With B2GP-PLYP-D3(BJ)//ωB97X-D3(BJ), we obtain for TaF(OH)⁺ formation from gas-phase TaF₂(OH) (e⁻ + TaF₂(OH) → TaF(OH)⁺ + F + 2e⁻) (remark: not checked against measurements) a 0 K thermochemical threshold energy of 13.97 eV.
Calculations on the reaction SF₃Br(g) + e⁻ → SF₃⁻(g) + Br(g) with PBE0-D3(BJ)//ωB97X-D3(BJ) (remark: not checked against measurements) yield a 0 K thermochemical threshold energy of -0.98 eV.
Calculations on the gas-phase dissociative ionization e⁻ + AlCl2(NEtMe) → AlCl2⁺ + NEtMe + 2 e⁻ with PBE0-D3(BJ)//ωB97X-D3(BJ) (remark: not checked against measurements) yield a 0 K thermochemical threshold energy of 11.69 eV.
Calculations on the gas-phase electron-impact dissociative ionization IrH(PF₃) + e⁻ → H⁺ + Ir(PF₃) + 2e⁻ with PBE0-D3(BJ)//ωB97X-D3(BJ) (remark: not checked against measurements; includes a large, rough spin-orbit shift) yield a 0 K thermochemical threshold energy of 16.33 eV.
With PBE0-D3(BJ)//ωB97X-D3(BJ), we obtain for the gas-phase electron-impact dissociative ionization H₂NO + e⁻ → H⁺ + HNO + 2e⁻ (remark: not checked against measurements) a 0 K thermochemical threshold energy of 16.58 eV.
Calculations on dissociative electron attachment to gas-phase NbF₅(OH₂) giving NbF₄(OH₂)⁻ (a weakly bound complex of fragments) + F with B2GP-PLYP-D3(BJ)//ωB97X-D3(BJ) (remark: not checked against measurements) yield a 0 K thermochemical threshold energy of 4.08 eV.
Calculations on the gas-phase dissociative ionization e⁻ + AlMePh → AlPh⁺ + CH3 + 2 e⁻ with CCSD(T)//ωB97X-D3(BJ) (remark: not checked against measurements) yield a 0 K thermochemical threshold energy of 9.53 eV.
With ωB97M-V//ωB97X-D3(BJ), we obtain for the gas-phase dissociative ionization e⁻ + NbF5 → NbF4 + F⁺ + 2 e⁻ (remark: not checked against measurements) a 0 K thermochemical threshold energy of 22.66 eV.